the coincidence interface of Pnma NiSi(010) with Ta-terminated WC-type TaN(0001), matched at 5:19 surface cells, rotated by 7.4°, TaN strained by 3.5% and -3% by r²SCAN+rVV10 (remark: not checked against measurements; an idealized interface; the partner is strained, as a thick film wouldn't be; a lower structure may exist) -> work of cleaving inside the NiSi, leaving its interfacial layer attached 3.64 J/m²